Calculated properties

- 4H-SiC (P63mc), Sc on Si's site next to vanadium (V, which isn't a vacancy) on Si's site, on the quasi-cubic site of Si and the quasi-cubic site of Si, net spin 1 μB at charge +1 and 0 μB at charge 0, in a metastable form at charge 0: r²SCAN (remark: one charge would lose its carrier to a band; such barriers missed their lab check, and real ones can be far lower) classical capture barrier from the configuration-coordinate curves (hole capture at charge 0) 0.17 eV
- diamond cubic elemental silicon (Fd3̄m, No. 227), Ge-S pair (Ge_Si–S_Si), net spin 1 μB at charge +1 and 0 μB at charge 0: HISS (remark: such barriers missed their lab check, and real ones can be far lower) classical capture barrier from the configuration-coordinate curves (electron capture at charge +1) 0.19 eV, Marcus capture barrier (electron capture at charge +1) 0.08 eV
- beta-gallium sesquioxide (C2/m, No. 12), N-H pair (N_O–Hᵢ), on the O site with 3 Ga neighbours at a mean 1.87 Å, net spin 1 μB at charge +1 and 0 μB at charge 0, in a metastable form at charge 0: HISS (remark: one charge is never the lowest (negative U); the host also self-traps holes; such barriers missed their lab check, and real ones can be far lower) classical capture barrier from the configuration-coordinate curves (hole capture at charge 0) 1.10 eV, Marcus capture barrier (hole capture at charge 0) 0.96 eV
- w-aluminium nitride, Co substitutional on Al (Co_Al), net spin 3 μB at charge -1 and 2 μB at charge -2: HISS (remark: such barriers missed their lab check, and real ones can be far lower) classical capture barrier from the configuration-coordinate curves (electron capture at charge -1) 0.01 eV, Marcus capture barrier (electron capture at charge -1) 0.01 eV
- anatase TiO2 (I41/amd), Ni on Ti's site, net spin 2 μB at charge +2 and 1 μB at charge +1: HISS (remark: the same atoms are lower as another defect; the host also self-traps holes; such barriers missed their lab check, and real ones can be far lower) classical capture barrier from the configuration-coordinate curves (hole capture at charge +1) 0.01 eV, Marcus capture barrier (hole capture at charge +1) 0.01 eV
- bixbyite In2O3 (Ia-3), Se on O's site, net spin 1 μB at charge +5 and 0 μB at charge +4: DD-r²SCAN (remark: it has rearranged away from the named sites; one charge is never the lowest (negative U); an unsure charge correction; from an extrapolated curve; such barriers missed their lab check, and real ones can be far lower) classical capture barrier from the configuration-coordinate curves (electron capture at charge +5) 1.15 eV
- wurtzite GaN (P63mc), As on N's site next to interstitial N, net spin 1 μB at charge +2 and 0 μB at charge +1: r²SCAN (remark: it has rearranged away from the named sites; one charge is never the lowest (negative U); the pair isn't bound at some charges; such barriers missed their lab check, and real ones can be far lower) classical capture barrier from the configuration-coordinate curves (electron capture at charge +2) 0.42 eV, Marcus capture barrier (electron capture at charge +2) 0.54 eV, classical capture barrier from the configuration-coordinate curves (hole capture at charge +1) 0.01 eV, Marcus capture barrier (hole capture at charge +1) 0.00 eV
- indium gallium zinc oxide (P2/m, No. 10), Al-vacancy pair (Al_Zn–Vac_In), with its cations ordered, on the In site with 6 O neighbours at a mean 2.19 Å, net spin 1 μB at charge -1 and 0 μB at charge -2: HSE (remark: such barriers missed their lab check, and real ones can be far lower) classical capture barrier from the configuration-coordinate curves (electron capture at charge -1) 0.05 eV
- diamond-cubic germanium, Si-H pair (Si_Ge–Hᵢ), net spin 0 μB at charge +1 and 1 μB at charge 0: DD-r²SCAN (remark: one charge is never the lowest (negative U); such barriers missed their lab check, and real ones can be far lower) classical capture barrier from the configuration-coordinate curves (hole capture at charge 0) 1.18 eV
- monoclinic hafnium(IV) oxide (P2₁/c, No. 14), Ba-vacancy pair (Ba_Hf–Vac_O), on the O site with 3 Hf neighbours at a mean 2.08 Å, net spin 1 μB at charge +1 and 0 μB at charge 0: HISS (remark: one charge is never the lowest (negative U); the host also self-traps holes; such barriers missed their lab check, and real ones can be far lower) classical capture barrier from the configuration-coordinate curves (hole capture at charge 0) 0.00 eV, Marcus capture barrier (hole capture at charge 0) 0.01 eV
- alpha-Al2O3 (R-3c), interstitial Pt, net spin 1 μB at charge +1 and 0 μB at charge 0: r²SCAN (remark: one vibration describes it poorly; such barriers missed their lab check, and real ones can be far lower) classical capture barrier from the configuration-coordinate curves (electron capture at charge +1) 2.31 eV, Marcus capture barrier (electron capture at charge +1) 0.58 eV, classical capture barrier from the configuration-coordinate curves (hole capture at charge 0) 0.92 eV, Marcus capture barrier (hole capture at charge 0) 0.21 eV
- hexagonal La2O3 (P-3m1), Si on La's site, net spin 0 μB at charge +1 and 1 μB at charge 0: HISS (remark: one charge is never the lowest (negative U); depends on the cell's size; from an extrapolated curve; such barriers missed their lab check, and real ones can be far lower) classical capture barrier from the configuration-coordinate curves (electron capture at charge +1) 0.06 eV, Marcus capture barrier (electron capture at charge +1) 0.07 eV